Computed values

| Compound | Symmetry | System | Method | Result |
|---|---|---|---|---|
| Sn2ZnHf6 | - | (10-10) surface slab, about 13 Å thick (on the ordered crystal's own axes) | HSE06 | calculated E_gap 0.0 eV |
| Pb2Cd2SnSe5 | R-3m | (010) surface, 8.4 Å film | HSEsol | EA 3.6 eV |